Computed values

rhombohedral lanthanum aluminium oxide, boron substituting for lanthanum | r2SCAN with HSE06 band edges + a polaron self-interaction correction (remark: a lower state may be missing) | ZPL position for electron capture by a center of charge +1 4.62 eV | structural relaxation energy after a defect of charge +1 captures an electron 1.08 eV | average phonon energy for electron capture in charge state +1 61 meV | Huang–Rhys factor S (lower bound, electron capture, q = +1) 17.7 | classical electron capture barrier ΔE_b (initial charge +1) 2.92 eV | full width at half maximum of the emission band at room temperature for electron capture at charge +1 0.66 eV
2H-MoS2 (P63/mmc), C on S's site next to Ti on Mo's site, 2H polytype, at the measured lattice, charge 0, Cs symmetry, local vibrational mode: the 2nd highest of 3 | r²SCAN | vibrational frequency in the harmonic approximation 599 cm⁻¹ | ω_harm (¹²C → ¹³C at the defect's C) 580 cm⁻¹
amorphous In-Ga-Zn-O (In:Ga:Zn = 4:1:1), In atom (bonded to 6 O; 3.22 Å from the defect) at interstitial H (charge +1; as a hydroxyl; nearest metals In at 2.4 Å, In at 2.6 Å, In at 2.7 Å, Ga at 2.8 Å and Ga at 2.8 Å) | LAK on r2SCAN geometries (remark: such values missed their lab check, which had only other elements; a learned potential made the glass; includes a lasting rearrangement of the glass) | ¹¹⁵In quadrupole coupling C_Q (eQV_zz/h) -238 MHz
Hf(NH3)I(ad) → Hf(NH2)(HI)(ad) on HfN(100) (Hf/N-terminated) | harmonic transition-state theory on optB88-vdW//rev-vdW-DF2 (remark: the same calculation in rev-vdW-DF2 missed its lab check on barriers; probably too high; only an estimate, as no saddle converged; a reactant or product has no intact minimum) | 200 °C forward rate constant, log10(k/s⁻¹) 4.7 | 300 °C forward rate constant, log10(k/s⁻¹) 6.1 | 400 °C forward rate constant, log10(k/s⁻¹) 7.1
the reaction Si2Cl6* → SiCl2SiCl3* + Cl* on Si-terminated tetragonal MoSi2(112) precovered with 8.1 CO per nm², 1.24 nm² cell | optB88-vdW//rev-vdW-DF2 (remark: the same calculation in rev-vdW-DF2 missed its lab check on clean surfaces' barriers; the layer has a lower arrangement that the search missed; the surface itself rearranges; the layer rearranges into a lower form than its reference; may include a further rebuilding of the surface; only an estimate, as no saddle converged; the clean surface's value is doubtful; it binds differently on the clean surface) | difference in gas-referenced transition-state energy between the covered and clean surfaces (covered − clean) 1.32 eV
Ge dangling bond back-bonded to three Ge atoms near the GeO2/Ge(110) interface, depth in Ge = 0.7 Å, relative to interface 2 | HSE (remark: one site in one model) | total spin magnetisation in charge state 0 1 Bohr magnetons | shortest bond length of the Ge atom, to Ge, charge state 0 2.446 Å | IAO charge on the germanium atom (q = 0) 0.03 e | largest Hirshfeld-projected spin on any one atom, an Ge atom, charge state 0 0.49 Bohr magnetons
a-SiO2 terminated by OH at an areal density of 4.1 nm⁻², band of the antisymmetric C-H stretch of CH2 bonded to C and N (the lower in wavenumber of 2 such; one mode per cell) at the reacting site before the step (O)2Hf(NEtMe)2* + H2O → (O)2Hf(NEtMe)(OH)* + HNEtMe (earlier: Hf(NEtMe)4 binds at O-H and loses NEtMe as HNEtMe, then the grafted group loses NEtMe as HNEtMe to another O-H), cell area 1.5 nm² | GGA-PBEsol (remark: not checked against measurements; one small patch, and a learned potential made the glass; rough, from few k-points) | in-plane infrared intensity I_x + I_y per cell 62 km/mol
sapphire (aluminum(III) oxide), magnesium substituting for aluminum adjacent to nitrogen substituting for oxygen, charge +1, spin 1/2, about C1 symmetry, nucleus: O with 4 Al at 1.83 to 2.00 Å, 2.44 Å from the atom with the most spin | r2SCAN on HSE06 geometries (remark: in a test radical the isotropic part was over 25% off the all-electron value) | a_iso(¹⁷O) -8.76 MHz | electron–nuclear dipolar coupling constant T for ¹⁷O (A∥ = A_iso + 2T) -8.81 MHz
a Si dangling bond (backed by two C and one N) with B in place of the Si near the interface of nitrided SiO2 on 4H-SiC(11-20), 0.7 Å into the 4H-SiC from interface 2 | HISS (remark: one site in one model; not checked against measurements) | passivation reaction energy (negative if exothermic) exchanging atoms with α-rhombohedral B and Si (Fermi level at mid-gap of 4H-SiC) -0.12 eV
HfZrO4 (Pc), Sc on Hf's site next to Y on Hf's site, polar orthorhombic phase, Hf and Zr in alternate (001) planes, charge -1, spin 1/2, about C1 symmetry, nucleus: O with 1 Sc at 2.05 Å, 1 Zr at 2.14 Å, 1 O at 2.33 Å and 1 Y at 2.43 Å, with the most spin | r2SCAN on HSE06 geometries (remark: this charge is never the stable one) | ¹⁷O C_Q -8.43 MHz | site spin magnetisation (Voronoi-cell integration) 0.508 electrons
clean β-Si3N4(10-10) surface, N atom (bonded to 3 H, and to Si of the surface) of intact adsorbed NH3, adsorption density 0.76 nm⁻² | r2SCAN ΔSCF on r2SCAN+rVV10 geometries (remark: its lab check passed, but had no case like this) | E_B(N 1s) (adsorbate-free surface E_vac = 0, calibrated to one experimental line) 409.04 eV | N 1s BE shift from the substrate signal 5.53 eV | N 1s CLS in the initial-state approximation, relative to the substrate peak 3.82 eV | final-state contribution to the N 1s core-level shift relative to the substrate peak 1.71 eV
Cr adatom defect on a suspended 1T-PtSe2 monolayer | r2SCAN+rVV10 (remark: the same atoms are lower as another defect; such values missed their lab check) | trap level E_t − E_v (+1/0) 0.70 eV | trap depth E_c − E_t (+1/0) 0.88 eV | position of the +1/0 defect transition level relative to E_vac -5.25 eV | trap level E_t − E_v (0/-1) 1.38 eV | trap depth E_c − E_t (0/-1) 0.19 eV | position of the 0/-1 defect transition level relative to E_vac -4.57 eV
amorphous In-Ga-Zn-O (In:Ga:Zn = 2:1:2), O atom (neighbours Ga at 1.91 Å (which has 4 O), In at 2.20 Å (5 O), In at 2.30 Å (6 O), In at 2.50 Å (6 O); 2.46 Å from the defect) at an O vacancy holding one H (charge +1; as H on metal; the missing O was bonded to 2 In and 1 Ga; nearest metals In at 2.0 Å, Ga at 2.0 Å, In at 2.1 Å, Ga at 3.2 Å and Zn at 3.6 Å) | r²SCAN (remark: such values missed their lab check; a learned potential made the glass; includes a lasting rearrangement of the glass) | ¹⁷O NMR quadrupolar coupling parameter C_Q -2.41 MHz | η_Q 0.34
bixbyite diindium trioxide (Ia-3), rhodium substituting for indium, charge +2, spin 1, on the In site with 6 O at a mean 2.18 Å, about Ci symmetry, nucleus: In with 6 O at 2.12 to 2.28 Å, 3.35 Å from the atom with the most spin, mean of 2 alike | PBEsol on HSE06 geometries | C_Q(¹¹⁵In) 148 MHz | site spin magnetisation (Voronoi-cell integration) -0.001 electrons
dissociation of adsorbed Ir(cyclo[C(CH2)CHCHCHCH]) into Ir* and cyclo[C(CH2)CHCHCHCH]* on Ir(100) | harmonic transition-state theory on optB88-vdW//rev-vdW-DF2 (remark: the same calculation in rev-vdW-DF2 missed its lab check on barriers; an adsorbate's ring lies on the surface, and has nearly left its metal) | 200 °C forward rate constant, log10(k/s⁻¹) -2.2 | 300 °C forward rate constant, log10(k/s⁻¹) 0.5 | 400 °C forward rate constant, log10(k/s⁻¹) 2.4
Co interstitial in a-AlN, charge state +1, averaged over cells | DD-PBE0 on r2SCAN geometries (remark: not checked against measurements; a learned potential made the glass; a saddle is unconfirmed) | energy barrier to migrate 10 Å from the most stable site 2.60 eV
monoclinic hafnium(IV) oxide, tin substituting for hafnium adjacent to a copper interstitial defect, charge -1, atom: Cu with 3 O at 1.95 to 2.07 Å, 1 Sn at 2.42 Å and 3 Hf at 2.71 to 2.85 Å, part of the defect | PBEsol ΔSCF on r2SCAN geometries (remark: such values missed their lab check, which had only other elements) | Cu 2p core-level binding energy shift relative to substitutional Cu on the Hf site in charge state -3 2.30 eV
reaction Rh(CH2CHCHCH2)(Cp)* → Rh(cyclo[CCHCHCHCH])(CH2CHCHCH2)* + H* on Rh(100) | harmonic transition-state theory on optB88-vdW//rev-vdW-DF2 (remark: the same calculation in rev-vdW-DF2 missed its lab check on barriers; it probably has a faster way to split) | log10 of the reactive uptake coefficient per gas-surface collision at T = 300 °C 0.0
initially bare cubic TaN(100) with 7.8 N per nm² removed and 2 O put in place of each, 0.77 nm² surface cell | r2SCAN+rVV10 (remark: a rebuilt layer, which a real surface needn't reach; r2SCAN+rVV10's magnetism here may be an artefact; the slab may be too thin; the starting surface has a lower form) | mean net atomic charge (Bader) of added O with 2 Ta neighbors -1.20 e | average O–Ta distance for added O with 2 bonded Ta neighbours 1.936 Å
Zn2SnO4 (P4122) with Ge on 3.12% of the Zn sites (7.7×10²⁰ cm⁻³), periodic array of neutral dopants, site beside 6 O, at the undoped r2SCAN lattice, site symmetry 2, no spin-orbit coupling | LAK on r2SCAN geometries (remark: not checked against measurements; another form is close in energy, and other methods may prefer it) | dopant-induced VB edge shift (host-core reference) -0.027 eV | retained spectral weight at the valence band maximum (VBM) 90 % | Ge contribution to the valence band maximum 0.0 % | doping-induced conduction band edge shift (aligned at the host cores) -0.160 eV | spectral weight retained by the conduction band edge 97 % | CBM weight on Ge 2.5 %
Ga at the coincidence interface of Al(111) with Ti-terminated TiN(111), one solute atom per 0.90 nm², matched at 13:12 surface cells, rotated by 16.1°, TiN strained by -1.7% and -1.7% | r²SCAN (remark: not checked against measurements; an idealized interface, with no sites tried inside the TiN; the fracture surfaces are metastable; the conductor would break within itself first) | free-surface segregation energy, solute on the TiN fracture surface, referenced to a substitutional site in bulk aluminum (negative if bound) -0.70 eV
amorphous In-Ga-Zn oxide (In:Ga:Zn = 10:1:1), O atom (bonded to 4 In at 2.07 to 2.33 Å), defect-free, quenched sample 6 | r²SCAN (remark: such values missed their lab check; a learned potential made the glass) | ¹⁷O NMR quadrupolar coupling parameter C_Q 1.63 MHz | η_Q 0.56
TeO2 with an amorphous structure, reaction Te-O + NH3 → Te-NH2 + H-O of one molecule with one Te-O bond, a single 2.12 Å bond, picked for its low product energy, between the attacked Te (bound to 4 O) and the leaving O (bound to 2 Te, bond angle 141°) | r2SCAN+rVV10 (remark: not checked against measurements; a learned potential made the glass; other bonds change too) | reactant complex energy with respect to the isolated molecule and the empty glass 1.17 eV
Nb_Si in δ-Ni2Si(100) (Ni termination, depth 0.6 Å), b < a < c setting | r2SCAN+rVV10 on rescaled rev-vdW-DF2 geometries (remark: the same calculation in rev-vdW-DF2 missed its lab check on pure metals; reference state: metastable, as a structure with a displaced host atom lies lower) | segregation energy relative to the equivalent site 3.5 Å below the surface (negative if this site is favored) -0.02 eV
polar orthorhombic (Pca21) ZrO2 with La on 6.25% of the cation sites and compensating vacancies on 1.56% of the O sites, (111) film at -1% biaxial strain, one quasi-random Zr30La2O63 cell, uniform polarization reversal with the polar and spacer layers swapping roles | r²SCAN (remark: the same calculation in r2SCAN+rVV10 missed its lab check; real films switch at far lower fields) | E_c (intrinsic, max. path slope, forward) 6.2 MV/cm | theoretical intrinsic coercivity from the steepest slope of the polarization-reversal path, backward 3.1 MV/cm
molybdenum monocarbide (P-6m2), rhodium interstitial defect | r²SCAN (remark: not checked against measurements; it pushes an atom of C off its site) | solution energy of Rh relative to bulk Rh 8.95 eV
F-43m GaSb containing 5.5×10²⁰ cm⁻³ of Ge_Ga defects (3.12% of Ga sites), periodic impurities in the neutral charge state, lattice vectors from r2SCAN+rVV10 before doping | r²SCAN (remark: not checked against measurements; rough, as the carriers share unlike valleys) | calculated strain-induced band-gap shift (dopant lattice strain only) -0.034 eV
a-InGaZnO4 terminated by OH at an areal density of 6.9 nm⁻², band of the bend of OH bonded to Ga and In (mixed with the antisymmetric deformation of SiH3 bonded to O; umbrella of SiH3 bonded to O; the higher in wavenumber of 2 such; one mode per cell) at the reacting site after the step O-H* + SiH3(NiPr2) → O-SiH3* + HNiPr2, cell area 1.2 nm² | GGA-PBEsol (remark: such values missed their lab check in r2SCAN+rVV10; one small patch, and a learned potential made the glass; the product may have lower forms) | vibrational frequency in the harmonic approximation 969 cm⁻¹
amorphous In-Ga-Zn oxide (In:Ga:Zn = 1:3:2), O atom (bonded to 2 Ga and 1 Zn; 3.33 Å from the defect) at an O vacancy holding one H (charge -1; as H on metal; the missing O was bonded to 2 Ga and 1 Zn; nearest metals Ga at 1.5 Å, Ga at 1.7 Å, Zn at 2.3 Å, Ga at 3.2 Å and Ga at 3.3 Å) | HSE06 on r2SCAN geometries (remark: such values missed their lab check; a learned potential made the glass; metals trap two of the electrons, and in HSE06 such forms are almost never as stable as charge +1) | ¹⁷O NMR quadrupolar coupling parameter C_Q 4.62 MHz
indium zinc oxide (amorphous, 1 In per 1 Zn), In atom (bonded to 6 O; 3.61 Å from the defect) at interstitial H (charge -1; as H on metal; nearest metals Zn at 1.6 Å, Zn at 1.7 Å, In at 3.3 Å, Zn at 3.5 Å and In at 3.6 Å) | r²SCAN (remark: such values missed their lab check, which had only other elements; a learned potential made the glass; usually not the lowest form at this charge) | ¹¹⁵In quadrupole coupling C_Q (eQV_zz/h) -179 MHz | η_Q 0.80
wurtzite aluminium nitride (P6_3mc), aluminum interstitial, spin magnetic moments of 0 and 1 μB in charge states +3 and +2, respectively, metastable in charge state +2 | DD-r2SCAN (remark: one charge is never the lowest (negative U); one vibration describes it poorly; from an extrapolated curve; such values missed their lab check) | S_HR in charge state +2, from the geometry of charge state +3 48
pseudomorphic Al0.25Ga0.75N on GaN(0001), Ga atom (bonded to 3 N at 1.95 to 2.00 Å; 1.9 Å from the defect's centre; 6.1 Å into the GaN from the interface at the Ga face (0001) of GaN) at an N vacancy (charge 0; spin moment 1 μB; 6.2 Å into the GaN from the interface at the N face (000-1) of GaN) in a stack | r2SCAN ΔSCF on HSE06 geometries (remark: atoms' shifts narrowly missed their lab check; one small model of the interface; the alloy is an ordered stand-in; the mean of any spin-split line) | ΔE_B(Ga 2p) with respect to the mean E_B inside the GaN without the defect -0.25 eV